First-principles data

Compound; System; Theory; Remark; Result
Si(111) with one H on each top Si atom; etch step (*Si)3SiH + HF(g) → (*Si)2SiHF + *SiH (HF breaking the Si-Si back bond), in-plane supercell area: 1.15 nm2; transition-state theory on ωB97M-V//r2SCAN+rVV10 with a CCSD(T) cluster correction; r2SCAN+rVV10 missed its lab check on barriers; "log10 of the rate per vacant site in s⁻¹ for barrier crossing from the gas phase, 1 Torr and 25 °C -31.2; log10 of the rate per vacant site in s⁻¹ for barrier crossing from the gas phase, 1 Torr and 250 °C -16.4; log10 of the rate per vacant site in s⁻¹ for barrier crossing from the gas phase, 1 Torr and 600 °C -8.4"
α-cristobalite SiO2(101) with single silanols (one OH per surface Si) at 4.9 per nm²; "reaction O-SiMe3* + SiH2Cl2 → O-SiH2Cl* + SiMe3Cl (inhibitor's displacement; following O-H* + SiMe3(NMe2) → O-SiMe3* + HNMe2; the grafted Si is bonded to one O of the surface), 1.63 nm² simulation cell"; transition-state theory on rev-vdW-DF2//r2SCAN+rVV10; not checked against measurements; "log₁₀ of the rate of crossing the barrier from the gas, per free site, in s⁻¹, at p = 1 Torr and T = 100 °C -25.4; log₁₀ of the rate of crossing the barrier from the gas, per free site, in s⁻¹, at p = 1 Torr and T = 200 °C -20.2; log₁₀ of the rate of crossing the barrier from the gas, per free site, in s⁻¹, at p = 1 Torr and T = 300 °C -16.7; log₁₀ of the rate of crossing the barrier from the gas, per free site, in s⁻¹, at p = 1 Torr and T = 400 °C -14.3; log10 of the surface reaction rate constant in s⁻¹, starting from the adsorbed state, at 100 °C -18.6; log10 of the surface reaction rate constant in s⁻¹, starting from the adsorbed state, at 200 °C -12.5"